Simulation summary

Task: estimate the rSCAN result for In2Al2Sb3As (R3m) (remark: doubtful: the gap is so narrow that the bands may be crossed or inverted).
Answer: calculated band gap 0.12 eV